Simulation summary

tetragonal Cu2O2Sr (No. 141) by hybrid DFT (HSE06) => calculated minimum direct band gap 3.19 eV [measured: band gap = 3.3 eV (298 K)]
monoclinic BNa3O4 (No. 14) by hybrid DFT (HSE06) => calculated minimum direct band gap 5.20 eV, mass density 2.44 g/cm^3, ΔE vs. competing phases 66 meV per atom